Computed values

Crystal; Case; Functional; MoCl5 restoring force (t = 810.12 fs) [eV/Å]; MoCl5 restoring force (t = 958.75 fs) [eV/Å]
MoS2 monolayer after addition of Cl at an areal density of 8.6 per square nanometre; recoil ejection of MoCl5 from the surface, one run with MoCl5 recoiling as a unit at an initial 1.24 eV along the outward normal, bound to the surface by 1 Mo–S bond, its Mo starting 1.66 Å below the uppermost atom, 1.40 nm² supercell at 0 K; r2SCAN molecular dynamics; 0.05; 0.06